DFT results

| compound | system | functional | remark | result |
|---|---|---|---|---|
| amorphous oxide of In and Zn in the atomic ratio 1:1 | In atom (with a share of the trapped electrons; neighbours O at 2.10, 2.27 and 2.35 Å; H at 2.28 Å; nearest metal In at 2.92 Å; 1.86 Å from the defect) at an O vacancy holding one H (charge -1; as H on metal; the missing O was bonded to 4 In; nearest metals In at 1.9 Å, In at 2.1 Å, In at 2.3 Å, In at 2.6 Å and Zn at 3.1 Å) | LAK on r2SCAN geometries | such values missed their lab check, which had only other elements; a learned potential made the glass; it may ionize in a larger cell; metals trap two of the electrons, and in HSE06 such forms are almost never as stable as charge +1 | ¹¹⁵In NMR quadrupolar coupling parameter C_Q -370 MHz; EFG asymmetry parameter η 0.80 |
| a-In–Ga–Zn–O with cation ratio In:Ga:Zn = 4:1:1 | In atom (bonded to 5 O; 3.18 Å from the defect) at interstitial H (charge -1; as a hydroxyl; nearest metals Ga at 2.5 Å, In at 2.6 Å, In at 2.7 Å, Ga at 2.8 Å and In at 3.1 Å) | HSE06 on r2SCAN geometries | such values missed their lab check, which had only other elements; a learned potential made the glass; metals trap two of the electrons, and in HSE06 such forms are almost never as stable as charge +1; includes a lasting rearrangement of the glass | ¹¹⁵In NMR quadrupolar coupling parameter C_Q 317 MHz |
| low-density amorphous structure of InGaZnO4 at 4.75 grams per cubic centimetre | In atom (bonded to 4 O at 2.02 to 2.09 Å), quenched sample no. 7, free of defects | LAK on r2SCAN geometries | such values missed their lab check, which had only other elements; a learned potential made the glass | ¹¹⁵In NMR quadrupolar coupling parameter C_Q 358 MHz |
| a-In–Ga–Zn–O with cation ratio In:Ga:Zn = 3:1:2 | In atom (bonded to 6 O at 2.09 to 2.55 Å), quenched sample no. 4, free of defects | r2SCAN | such values missed their lab check, which had only other elements; a learned potential made the glass | ¹¹⁵In NMR quadrupolar coupling parameter C_Q 205 MHz; EFG asymmetry parameter η 0.70 |
| a-In–Ga–Zn–O with cation ratio In:Ga:Zn = 10:1:1 | In atom (neighbours O at 2.13, 2.16, 2.17, 2.17 and 2.64 Å; H at 1.80 Å; nearest metal In at 3.22 Å; 1.8 Å from the defect) at interstitial H (charge -1; as H on metal; nearest metals In at 1.8 Å, In at 1.8 Å, In at 3.2 Å, In at 3.3 Å and In at 3.5 Å) | HSE06 on r2SCAN geometries | such values missed their lab check, which had only other elements; a learned potential made the glass; usually not the lowest form at this charge; includes a lasting rearrangement of the glass | ¹¹⁵In NMR quadrupolar coupling parameter C_Q 242 MHz; EFG asymmetry parameter η 0.28 |
| amorphous-phase In2O3 | In atom (bonded to 6 O; 3.88 Å from the defect) at an O vacancy (charge 0; the missing O was bonded to 3 In; nearest metals In at 1.5 Å, In at 1.8 Å, In at 3.0 Å, In at 3.6 Å and In at 3.7 Å) | HSE06 on r2SCAN geometries | such values missed their lab check, which had only other elements; a learned potential made the glass | ¹¹⁵In NMR quadrupolar coupling parameter C_Q 120 MHz |
| a-In–Ga–Zn–O with cation ratio In:Ga:Zn = 5:1:6 | In atom (bonded to 5 O at 2.08 to 2.29 Å) (the higher in coupling of 2 such), quenched sample no. 1, free of defects | LAK on r2SCAN geometries | such values missed their lab check, which had only other elements; a learned potential made the glass | ¹¹⁵In NMR quadrupolar coupling parameter C_Q 329 MHz |
| amorphous In-Ga-Zn oxide (In:Ga:Zn = 1:1:4) | In atom (bonded to 5 O; 3.70 Å from the defect) at an O vacancy holding two H (charge 0; as two H on metals; the missing O was bonded to 4 Zn; nearest metals Zn at 1.9 Å, Zn at 2.0 Å, Zn at 2.1 Å, Zn at 2.1 Å and Zn at 3.7 Å) | HSE06 on r2SCAN geometries | such values missed their lab check, which had only other elements; a learned potential made the glass; includes a lasting rearrangement of the glass; the sign means little, as η is near 1 | ¹¹⁵In NMR quadrupolar coupling parameter C_Q 162 MHz |
| amorphous oxide of In and Ga in the atomic ratio 1:1 | In atom (bonded to 6 O; 2.74 Å from the defect) at an O vacancy (charge +2; the missing O was bonded to 3 In and 1 Ga; nearest metals Ga at 2.0 Å, In at 2.3 Å, In at 2.5 Å, In at 2.7 Å and In at 3.3 Å) | r2SCAN | such values missed their lab check, which had only other elements; a learned potential made the glass; the sign means little, as η is near 1 | ¹¹⁵In NMR quadrupolar coupling parameter C_Q -156 MHz; EFG asymmetry parameter η 0.91 |
| amorphous oxide of In and Ga in the atomic ratio 3:1 | In atom (bonded to 7 O; to 5 O without the defect; 3.86 Å from the defect) at interstitial H (charge -1; as H on metal; nearest metals In at 1.8 Å, In at 2.0 Å, Ga at 3.3 Å, Ga at 3.4 Å and Ga at 3.5 Å) | r2SCAN | such values missed their lab check, which had only other elements; a learned potential made the glass; usually not the lowest form at this charge; includes a lasting rearrangement of the glass | ¹¹⁵In NMR quadrupolar coupling parameter C_Q 272 MHz; EFG asymmetry parameter η 0.57 |
| a-In–Ga–Zn–O with cation ratio In:Ga:Zn = 2:1:2 | In atom (bonded to 5 O; 3.95 Å from the defect) at an O vacancy (charge +2; the missing O was bonded to 2 In and 1 Zn; nearest metals In at 2.3 Å, In at 2.4 Å, Zn at 2.8 Å, In at 2.8 Å and In at 3.1 Å) | HSE06 on r2SCAN geometries | such values missed their lab check, which had only other elements; a learned potential made the glass | ¹¹⁵In NMR quadrupolar coupling parameter C_Q -195 MHz |
| a-In–Ga–Zn–O with cation ratio In:Ga:Zn = 2:1:1 | In atom (neighbours O at 2.03, 2.06, 2.23, 2.29, 2.31 and 2.35 Å; nearest metal Zn at 2.99 Å; 2.68 Å from the defect) at interstitial H (charge +1; as a hydroxyl; nearest metals In at 2.7 Å, In at 2.7 Å, In at 2.8 Å, In at 3.2 Å and Ga at 3.4 Å) | HSE06 on r2SCAN geometries | such values missed their lab check, which had only other elements; a learned potential made the glass | ¹¹⁵In NMR quadrupolar coupling parameter C_Q -282 MHz; EFG asymmetry parameter η 0.85 |